DFT results

## monoclinic HfSnS4 [No. 12]
r²SCAN+rVV10 results
bulk modulus: 36 GPa

## orthorhombic LaPd2Bi [No. 59]
r²SCAN results
permittivity at 633 nm (ε1): -0.92
permittivity at 633 nm (ε2): 14

## orthorhombic UPu2S5 [No. 62]
HSE06 results
theoretical least direct gap: 1.29 eV

## monoclinic RbZnUTe3 [No. 11]
r²SCAN+rVV10 results
nearest neighbours (Zn–Te): 2.61 Å
nearest neighbours (U–Te): 3.13 Å
nearest neighbours (Rb–Te): 3.62 Å

## Ca2Mg3Ni2 [C2/m]
r²SCAN results
colour CIELAB (L*): 82
colour CIELAB (a*): 2
colour CIELAB (b*): -3
colour CIELAB (C*): 3

## orthorhombic Sc3BBi [No. 65]
r²SCAN results
volume: 20.9 Å³/atom

## triclinic Ba2P2O7 [No. 1]
r²SCAN results
nearest neighbours (P–O): 1.51 Å
nearest neighbours (Ba–O): 2.67 Å

## orthorhombic OsBr2Cl2 [No. 65]
r²SCAN+rVV10 results
volume: 25.3 Å³/atom

## monoclinic CuAsP [No. 14]
r²SCAN results
electrons per atom (filled shells, P 3p): 3.4
band centre from the valence band top (filled shells, P 3p): -4.83 eV

## orthorhombic Cu2CdSiTe2Se2 [No. 42]
r²SCAN+rVV10 results
electron mass (along a): 0.14 m_e
electron mass (along c): 0.16 m_e
electron mass (along b): 0.16 m_e

## monoclinic Ga3Sn4 [No. 12], 119Sn Mössbauer spectrum
r²SCAN results
mean isomer shift against CaSnO3 or SnO2: 2.50 mm/s

## monoclinic C13H10N4S [No. 15]
HSE06 results
theoretical band gap: 2.25 eV

## MoPt2Ge2Si [Pmc21]
r²SCAN results
field gradient Vzz (Mo): -4.07 ×10²¹ V/m²
field gradient's asymmetry (Mo): 0.49
quadrupole coupling size (Mo): 2.17 MHz
highest NQR line (Mo): 0.623 MHz
field gradient Vzz (Si): 3.36 ×10²¹ V/m²
field gradient's asymmetry (Si): 0.78

## orthorhombic Zr2AlSe [No. 63]
r²SCAN results
bulk modulus: 105 GPa

## tetragonal Ti2Pt2In [No. 127]
r²SCAN results
unscreened plasma energy of free electrons: 4.06 eV
least unscreened plasma energy over polarisations: 2.79 eV
lowest plasmon: 12.87 eV
sunlight absorbed by an opaque piece: 41 %
daylight through a 10 nm film: 19 %
width of hyperbolic range: 0.00 eV

## orthorhombic Zr2C [No. 62]
r²SCAN results
states at the Fermi level: 0.68 per eV per atom